At the RPBE//rev-vdW-DF2 level, AlH(CH₃)₂* dissociation to Al(CH₃)₂* and H* on the Al/Rh-terminated RhAl(110) surface at a preadsorbed Cl coverage of 5.9 nm⁻² (1.01 nm² of surface per periodic cell) (remark: this method puts whole depositions too far uphill; a bond is so stretched that an adsorbate may be little more than its pieces; the layer rearranges into a higher form than its reference, and a lower one may exist; it may split as it lands) shows a reaction energy E_rxn, non-interacting separate adsorbates of -0.12 eV.
According to DFT (PBEsol), Mg-doped wurtzite ZnS with Mg on 4.17% of cation sites (unstressed, disorder represented by a single Zn₄₆Mg₂S₄₈ quasirandom cell) (remark: not checked against measurements) has a vL along c at constant D of 5.97 km/s.
According to r²SCAN with a full core hole, an O atom (of a hydroxyl; neighbours Ga at 1.83 Å (which has 4 O), Ga at 2.07 Å (5 O); H at 0.983 Å; 0.98 Å from the defect) at interstitial H (charge +1; as a hydroxyl; nearest metals Ga at 2.3 Å, Ga at 2.6 Å, Ga at 2.6 Å, Ga at 2.7 Å and Ga at 2.9 Å) in amorphous oxide of In and Ga in the atomic ratio 1:5 (remark: such values missed their lab check; a learned potential made the glass) has an O K-edge onset energy relative to that of the same atom in the defect-free cell of 1.91 eV and a centre-of-gravity shift of the O K-edge absorption spectrum with respect to the same atom in the defect-free cell of 0.75 eV.
According to ωB97M-V/C-PCM//B3LYP-D4, Si-O bond breaking by F⁻(aq) in SiGe modeled as a SiH(GeH₃)₂-OH cluster (associative pathway, 3 additional explicit waters, etchant concentration 1 mol/L) (remark: this method missed its lab check; rough, as its top isn't a saddle) has a Δ‡G at 25 °C (greatest increase from the reactants or any preceding local minimum) of 85.2 kJ/mol and a log10 of the reaction rate per bond in 1/s from the Eyring equation at 25 °C with 1 M etchant of -2.1.
At the RPBE level, B at the Σ13 (510)[001] symmetric tilt grain boundary in bcc W (one solute atom per 0.77 nm²) (remark: only its sign in r2SCAN was checked against measurements) shows a change in ideal work of separation per segregant atom, Rice-Wang thermodynamic model, segregant at its most favourable site on either fracture surface (negative if embrittling) of 0.65 eV.
At the optB86b-vdW on r²SCAN geometries level, Crᵢ migration in divanadium nitride (V₂N) (P3̄1m) (remark: not checked against measurements) shows a barrier to migration parallel to the (001) plane of 1.16 eV, a migration energy for three-dimensional diffusion of 1.47 eV and a formation energy of the highest transition state for Cr migration, referenced to bulk Cr of 5.45 eV.
According to r²SCAN molecular dynamics, one impact of a neutral 25 eV Xe atom on Si(100)-(2×1), with one Br on each dimer atom (incident along the normal, aimed at a point 0.1 Å from the highest Si atom, on a line that passes 0.77 Å from Br 2.1 Å above the top and 0.10 Å from Si at the top, slab at 0 K, depths below the host's highest atom, negative above it) (remark: one trajectory, not a mean) has a potential energy gain after 66.7 fs of 3.80 eV, a potential energy gain after 94.6 fs of 6.18 eV, a potential energy gain after 219.3 fs of 14.86 eV, a potential energy gain after 345.3 fs of 13.96 eV, a potential energy gain after 513.3 fs of 11.73 eV and a potential energy gain after 633.3 fs of 9.84 eV.
According to harmonic transition-state theory on rev-vdW-DF2, the reaction Ir(C2H4)2(Cp)* → Ir(C2H4)(Cp)* + C2H4* on Ir(211) precovered with 5.5 H per nm² (1.82 nm² cell) (remark: this method missed its lab check on clean surfaces' barriers; may be too fast, as any rise to the separated fragments isn't counted) has a base-10 logarithm of the reaction probability per incident gas molecule at 300 °C, if not blocked by the layer of 0.0.
According to DFT (r2SCAN), an H atom (of a hydroxyl; nearest O at 0.998 and 1.78 Å; its O has Ga at 1.88 Å (which has 4 O), Ga at 1.89 Å (4 O)) at an O vacancy holding two H (charge +2; as one H on metal and a hydroxyl; the missing O was bonded to 2 Ga and 2 Zn; nearest metals Ga at 1.9 Å, Zn at 1.9 Å, Ga at 2.4 Å, Zn at 2.5 Å and Zn at 3.3 Å) in amorphous oxide of Ga and Zn in the atomic ratio 2:1 (remark: such values missed their lab check, which had only other elements; a learned potential made the glass) has a quadrupolar coupling C_Q(²H) of 0.200 MHz and a quadrupolar asymmetry of 0.10.
At the r²SCAN+rVV10 level, the reaction N (adatom) + As (top layer) → N (top layer) + As (adatom) (incorporation of an adatom) on GaAs(110) surface without adsorbates (cell cross-section 1.35 nm² parallel to the surface) shows a mean bond length ⟨d(N–host)⟩ in the adatom configuration of 1.82 Å.
According to r²SCAN+rVV10, the reaction Y-O + NH3 → Y-NH2 + H-O of one molecule with one Y-O bond in amorphous Y2Si2O7 (lowest found in a search over such bonds) (remark: barely checked against measurements; a learned potential made the glass; probably about 0.2 eV too low, to judge by coupled cluster on molecules; the search is unsure in glasses with a metal; the attacked bond doesn't fully break) has an energy of the transition state with respect to the separated reactants (free molecule and glass) of -0.09 eV.
At the r²SCAN molecular dynamics level, the recoil ejection of SiCl from the surface of α-cristobalite SiO₂(101) with 4.9 × 10¹⁴ Cl atoms/cm² (T = 0 K, supercell area 1.63 nm², one trajectory following a 39.05 eV outward normal recoil of the whole SiCl species, with its Si atom 1.88 Å deeper than the topmost atom and 3 Si–O bonds to the surface) shows a z(4.97 fs) − z(0) for SiCl of 0.53 Å, a z(10.02 fs) − z(0) for SiCl of 1.04 Å, a z(15.19 fs) − z(0) for SiCl of 1.51 Å, a z(21.38 fs) − z(0) for SiCl of 2.04 Å, a z(27.75 fs) − z(0) for SiCl of 2.56 Å and a z(33.41 fs) − z(0) for SiCl of 3.00 Å.
According to HSE06 on r²SCAN geometries, an O atom (bonded to 3 In and 1 Zn; to 2 In and 2 Zn without the defect; 3.85 Å from the defect) at interstitial H (charge -1; as H on metal; nearest metals Zn at 1.7 Å, Zn at 1.8 Å, Zn at 1.9 Å, Ga at 3.5 Å and In at 3.5 Å) in In-Ga-Zn oxide (amorphous, 2:1:3 metal atomic ratio) (remark: such values missed their lab check; a learned potential made the glass; usually not the lowest form at this charge; includes a lasting rearrangement of the glass) has an oxygen-17 quadrupolar coupling C_Q of -2.58 MHz.
According to r²SCAN+rVV10, a short-circuited Pt(111)/Hf₀.₅Zr₀.₅O₂(111)/Pt(111) capacitor with the film in the ferroelectric Pca2_1 phase (6 cation planes thick, ordered alloy, fcc Pt strained to fit the film, abrupt single-domain model, polarization counted from cubic fluorite, with 1/2 O added for each outermost cation at its top interface, polarized away from the top interface, at the interface that the polarization points away from) (remark: not checked against measurements; an electrode reconstructed) has a film–electrode spacing, measured from the outermost cations to the first electrode plane of 3.38 Å, a buckling Δz of the first electrode plane of 0.77 Å, a Bader charge per unit area of the electrode half nearer the interface of 3.76 e/nm², an average atoms-in-molecules (AIM) charge q(O) of the film's outermost oxygen of -1.10 e and a max. height of film O above the film's terminating cation layer of 2.23 Å.
According to ωB97M-V//r²SCAN+rVV10, dicobalt hexacarbonyl tert-butylacetylene adsorbed on bare GaN(10-10) (coverage 0.55 per nm², reacted: 1 of its Co on 1 Ga, 2 of its C on 1 N, 3 of its O on 1 Ga, rearranged, and in the adsorbate 1 C-C and 1 Co-C bonds formed) (remark: not checked against measurements; other products may be lower) has an adsorption energy of the reacted state relative to the gas-phase molecule (negative if exothermic) of -4.89 eV.
At the LDA on r²SCAN+rVV10 geometries level, a slab model of the monoclinic ZrO₂ (001) surface (P21/c, free-standing, 6 cation layers) (dopants in the second cation layer: 1 Be for Zr and 1 O vacancy in a bare 2×1 cell of 54 Å²) (remark: the same calculation in r2SCAN+rVV10 missed its lab check; the doped film is only metastable with the dopants in the middle) shows a Be segregation energy from the middle of the slab, negative values favourable of -0.616 eV per Be.
At the DFT (r2SCAN) level, a freestanding (112) thin film (t = 1.83 nm) of diplatinum silicide (Pt₂Si) (I4/mmm) (9-layer slab) (remark: not checked against measurements) shows an energy per atom relative to the bulk crystal at 0 K of 0.161 eV per atom and a surface excess energy based on nominal area at 0 K of 1.53 J m-2.
At the HSE06 on r²SCAN+rVV10 geometries level, antipolar orthorhombic (Pbca) HfO₂ co-doped with 6.25 cat.% La and 6.25 cat.% P (unstressed, disorder represented by a single Hf₂₈La₂P₂O₆₄ quasirandom cell) (remark: not checked against measurements; the polar phase is strongly distorted) shows an energy relative to the polar orthorhombic Pca2_1 phase of 17.5 meV per formula unit.
At the ωB97X-D3(BJ) level, the reactant complex of the gas-phase ligand exchange Co(tmeda)Cl2 + AlH(CH3)2 → CoH(tmeda)Cl + Al(CH3)2Cl (quartet; tmeda: tetramethylethylenediamine) shows a d(Co–Cl) for the bond broken by the reaction of 2.28 Å, a Mayer bond order of the reaction's scissile Co–Cl bond of 0.66, a d(Al–H) for the bond broken by the reaction of 1.62 Å, a Mayer bond order of the reaction's scissile Al–H bond of 0.82, a Co-H bond distance (bond that forms during the reaction) of 3.60 Å and a MBO of the Co–H bond that forms in the reaction of 0.00.
According to RPBE//rev-vdW-DF2, the elementary step *HI → *H + *I on the Si/Ti-terminated (0001) surface of Ti₅Si₃ (remark: not checked against measurements; the program warned about an electronic state) has a reaction energy E_rxn, non-interacting separate adsorbates of -3.30 eV.
At the PBEsol + non-self-consistent spin-orbit coupling on rescaled r²SCAN geometries level, a free-standing 0.66 nm thick (112) film of NbP (I41md) (6 atomic layers, unlike faces with the top one Nb-terminated, with 3.4 F atoms/nm² adsorbed in an ordered layer on the top face, 300 K, current along [11-1]) (remark: not checked against measurements; functionals differ widely on its moments) shows a ballistic Landauer conductance per unit width at μ − EF = -0.2 eV of 1.86 G₀/nm, a ballistic Landauer conductance per unit width at μ − EF = -0.1 eV of 1.91 G₀/nm, a ballistic Landauer conductance per unit width at μ − EF = +0.1 eV of 2.59 G₀/nm and a ballistic Landauer conductance per unit width at μ − EF = +0.2 eV of 1.90 G₀/nm.
At the HSE06 ΔSCF on r²SCAN geometries level, an O atom (neighbours Zn at 1.97 Å (which has 4 O), In at 2.07 Å (5 O), Zn at 2.10 Å (5 O), Zn at 2.41 Å (4 O); 2.37 Å from the defect) at an O vacancy (charge +2; the missing O was bonded to 2 In and 2 Zn; nearest metals Zn at 2.3 Å, Zn at 2.3 Å, In at 2.7 Å, In at 3.0 Å and Zn at 3.0 Å) in amorphous oxide of In and Zn in the atomic ratio 1:2 (remark: not checked against measurements; a learned potential made the glass; without the cell's charged background, about 0.2 eV higher per unit of positive charge) shows a core-electron binding energy shift ΔCEBE of O 1s from the O mean in the defect-free film of 0.25 eV.
According to r²SCAN+rVV10 on r²SCAN geometries, (100) cleavage through a layer of substitutional Ir on Cu sites in copper (Cu) (Fm3̄m) (Γ_Ir = 3.92 nm⁻² (1 per 4 primitive 2D cells), cell charge q = 0, cleaved between atomic planes spaced by 1.79 Å) (remark: not checked against measurements) has a relaxed cleavage energy (sum over both faces) of 4.47 J m-2.
At the PBE0-D3(BJ)//ωB97X-D3(BJ) level, the gas-phase oxidative addition RhCp + HF → RhHCpF (remark: the same calculation in ωB97M-V missed its lab check on activation energies) shows an enthalpy barrier at 298 K with respect to the free reactants on the singlet potential energy surface of 23.0 kJ/mol.